Simulation summary

Ni9Pt2Sb [P-3m1] by r2SCAN -> net magnetization 0.51 Bohr magnetons per atom
monoclinic BaMg$_{2}$CdGa$_{2}$Ge$_{2}$O$_{10}$F$_{2}$ [C2, no. 5] by HSE06 -> net magnetization 0.00 Bohr magnetons per atom
Hf2TiO6 [P42/mnm] by r2SCAN -> net magnetization 0.00 Bohr magnetons per atom
Na2Ba7Si2S7 [P21/m] by r2SCAN -> net magnetization 0.00 Bohr magnetons per atom